{"compound": "Pd3NiTi2ZrAs4", "space_group": "Pm", "method": "r2SCAN meta-GGA", "ħω_p [eV]": 1.03, "square root of the mean-square Fermi velocity [×10⁵ m/s]": 2.25, "ρ·λ [×10⁻¹⁶ Ω m²]": 108, "ω_p,min [eV]": 0.86, "ω_p,max [eV]": 1.12, "product of resistivity and electron mean free path along the most favourable axis [×10⁻¹⁶ Ω m²]": 89.2}
{"compound": "Cd2MgF6", "space_group": "P4_2/mnm", "method": "r2SCAN meta-GGA", "mean atomic volume [Å^3/atom]": 13.7}
{"compound": "Pd3HfMg", "space_group": "Cm", "method": "r2SCAN meta-GGA", "unscreened free-carrier plasma energy ħω_p [eV]": 4.46, "smallest principal value of unscreened ħω_p [eV]": 4.21, "ħω of the lowest plasmon [eV]": 9.63, "absorptance averaged over the solar spectrum in the opaque limit [%]": 47, "light transmittance τ_v of a 10 nm layer [%]": 25, "hyperbolic bandwidth [eV]": 0.00}
{"compound": "GaSi2HS", "space_group": "R3m", "method": "r2SCAN+rVV10", "mean Bader basin volume V_Bader of Ga [Å^3]": 15.5, "mean Bader basin volume V_Bader of Si [Å^3]": 18.8, "mean Bader basin volume V_Bader of H [Å^3]": 13.1, "mean Bader basin volume V_Bader of S [Å^3]": 30.2}
{"compound": "InCuRb2Cl6", "space_group": "Fm-3m", "method": "r2SCAN+rVV10", "nearest-neighbour Cu–Cl distance [angstrom]": 2.48, "nearest-neighbour In–Cl distance [angstrom]": 2.53, "nearest-neighbour Rb–Cl distance [angstrom]": 3.54}
{"compound": "Co2Ta9S6", "space_group": "P-62m", "method": "r2SCAN meta-GGA", "Co 3d contribution to N(E_F) in states per eV per Co atom": 0.57, "Ta 5d contribution to N(E_F) in states per eV per Ta atom": 0.49, "S 3p contribution to N(E_F) in states per eV per S atom": 0.064}
{"compound": "AlMn5W2B2", "space_group": "P4/mbm", "method": "r2SCAN meta-GGA", "boron electric field gradient (V_zz) [×10²¹ V/m²]": -0.52, "EFG asymmetry parameter η at the B site": 0.03, "magnitude of the B quadrupole coupling constant [MHz]": 0.509, "highest B NQR frequency [MHz]": 0.254}
{"compound": "Ga5CoU", "space_group": "P4/mmm", "method": "r2SCAN meta-GGA", "U 6d contribution to N(E_F) in states per eV per U atom": 0.30, "U 5f contribution to N(E_F) in states per eV per U atom": 1.26, "Co 3d contribution to N(E_F) in states per eV per Co atom": 0.48, "Ga 4s contribution to N(E_F) in states per eV per Ga atom": 0.021, "Ga 4p contribution to N(E_F) in states per eV per Ga atom": 0.20}
{"compound": "Cu2Rh7La3", "space_group": "R-3m", "method": "r2SCAN meta-GGA", "unscreened free-carrier plasma energy ħω_p [eV]": 2.89, "smallest principal value of unscreened ħω_p [eV]": 1.94, "ħω of the lowest plasmon [eV]": 10.36, "plasmonic figure of merit −ε′/ε″ at 633 nm": 0.27, "absorptance averaged over the solar spectrum in the opaque limit [%]": 36, "light transmittance τ_v of a 10 nm layer [%]": 19}
{"compound": "Na2GeOsO6", "space_group": "P1", "method": "HSE06 hybrid DFT", "calculated direct gap E_g^dir [eV]": 1.83}
{"compound": "AlPd5Se", "space_group": "P4/mmm", "method": "r2SCAN meta-GGA", "aluminum electric field gradient (V_zz) [×10²¹ V/m²]": -0.44, "EFG asymmetry parameter η at the Al site": 0.00, "magnitude of the Al quadrupole coupling constant [MHz]": 1.58, "highest Al NQR frequency [MHz]": 0.473, "selenium electric field gradient (V_zz) [×10²¹ V/m²]": 4.54, "EFG asymmetry parameter η at the Se site": 0.00}
{"compound": "Sc3Fe2Ge4", "space_group": "P-1", "method": "r2SCAN meta-GGA", "magnetization M [μ_B/atom]": 0.00}
{"compound": "PrBiO2Cl2", "space_group": "P4mm", "method": "r2SCAN shifted to the HSE06 gap", "ordinary refractive index at 589 nm": 2.26, "index of refraction along c at a wavelength of 589 nm": 2.18}
{"compound": "AcP2O6Cl", "space_group": "C2/c", "method": "r2SCAN meta-GGA", "E_above_hull [meV atom⁻¹]": 49, "cohesive energy (E_coh) [eV/atom]": 5.58, "density [g cm⁻³]": 4.71, "formation energy per atom including spin-orbit coupling [eV/atom]": -2.713}
{"compound": "C14H22Cl4N2NiO10", "space_group": "P-1", "method": "r2SCAN+rVV10", "ΔE to next VB (same spin) [eV]": 0.16, "energy spacing ΔE between the α- and β-spin valence-band tops [eV]": 0.22}
{"compound": "C16H14N2NiO5", "space_group": "P-1", "method": "r2SCAN+rVV10", "mean atomic volume [Å^3/atom]": 9.2}
{"compound": "Al4Pt4Ba3", "space_group": "Cmcm", "method": "r2SCAN meta-GGA", "(ρλ)_max (worst transport axis) [×10⁻¹⁶ Ω m²]": 37.1}
{"compound": "Cs2BaNp2O7", "space_group": "I4/mmm", "method": "HSE06 hybrid DFT", "calculated direct gap E_g^dir [eV]": 3.15}
{"compound": "Ta2CaSr3O9", "space_group": "P2_1/c", "method": "r2SCAN meta-GGA", "E_above_hull [meV atom⁻¹]": 0.0, "cohesive energy (E_coh) [eV/atom]": 6.60, "density [g cm⁻³]": 6.52, "formation energy per atom including spin-orbit coupling [eV/atom]": -3.336}
{"compound": "WSnCu6S8", "space_group": "P-4m2", "system": "119Sn Mössbauer effect", "method": "r2SCAN meta-GGA", "Sn isomer shift relative to CaSnO3 or SnO2 [mm/s]": 1.61, "quadrupole splitting (QS) at the Sn site [mm/s]": 0.02, "tin electric field gradient (V_zz) [×10²¹ V/m²]": -0.22, "EFG asymmetry parameter η at the Sn site": 0.00}
{"compound": "Ga2AgLa", "space_group": "Cmcm", "method": "r2SCAN meta-GGA", "real part of the dielectric constant at a wavelength of 633 nm": 0.50, "imaginary part of the dielectric function at 633 nm": 26}
{"compound": "In3Ag", "space_group": "R-3m", "method": "r2SCAN meta-GGA", "mean atomic volume [Å^3/atom]": 23.6}
{"compound": "Sn2P2O7", "space_group": "C2/c", "method": "r2SCAN+rVV10", "average QTAIM charge of Sn [e]": 1.50, "average QTAIM charge of P [e]": 3.88, "average QTAIM charge of O [e]": -1.54}
{"compound": "MnCuBaTe3", "space_group": "Cmcm", "method": "r2SCAN+rVV10", "barium electric field gradient (V_zz) [×10²¹ V/m²]": -1.15, "EFG asymmetry parameter η at the Ba site": 0.88, "magnitude of the Ba quadrupole coupling constant [MHz]": 6.54, "highest Ba NQR frequency [MHz]": 3.67, "copper electric field gradient (V_zz) [×10²¹ V/m²]": -0.40, "EFG asymmetry parameter η at the Cu site": 0.67}
{"compound": "CsCeCo2Cl8", "space_group": "R-3", "method": "r2SCAN+U+rVV10 shifted to the HSE06 gap", "ordinary refractive index at 589 nm": 1.67, "index of refraction along c at a wavelength of 589 nm": 1.69}
{"compound": "Mn2YLaSi2", "space_group": "P4mm", "method": "r2SCAN meta-GGA", "ħω_p [eV]": 1.44, "square root of the mean-square Fermi velocity [×10⁵ m/s]": 1.68, "ρ·λ [×10⁻¹⁶ Ω m²]": 47.6, "ω_p,min [eV]": 1.08, "ω_p,max [eV]": 1.59, "product of resistivity and electron mean free path along the most favourable axis [×10⁻¹⁶ Ω m²]": 41.2}
{"compound": "AuRhS2", "space_group": "R-3m", "method": "r2SCAN meta-GGA", "second-order elastic constant C11 [GPa]": 151, "second-order elastic constant C12 [GPa]": 64.5, "second-order elastic constant C13 [GPa]": 92.1, "second-order elastic constant C33 [GPa]": 328, "second-order elastic constant C44 [GPa]": 19.7, "second-order elastic constant C14 [GPa]": -2.3}
{"compound": "EuPbF7", "space_group": "P2_1", "method": "r2SCAN meta-GGA", "E_above_hull [meV atom⁻¹]": 6, "cohesive energy (E_coh) [eV/atom]": 4.16, "density [g cm⁻³]": 5.60, "formation energy per atom including spin-orbit coupling [eV/atom]": -2.901}
{"compound": "GaNi3", "space_group": "I4/mmm", "method": "r2SCAN meta-GGA", "imaginary dielectric function ε_2 (interband only) at 3 eV": 8.4, "imaginary dielectric function ε_2 (interband only) at 5 eV": 8.0}
{"compound": "NiICl4", "space_group": "C2/c", "method": "r2SCAN+U+rVV10", "density of states at the Fermi level with spin-orbit coupling [per eV per atom]": 0.25}
{"compound": "Cs2TiO3", "space_group": "Cmcm", "method": "r2SCAN meta-GGA", "mean atomic volume [Å^3/atom]": 23.4}
{"compound": "AmTaF7", "space_group": "P21/m", "method": "r2SCAN shifted to the HSE06 gap", "calculated absorption edge offset above E_g [eV]": 0.01, "direct absorption onset at α = 10 μm⁻¹ [eV]": 1.29, "absorption coefficient at 589 nm from direct transitions [per μm]": 0.00}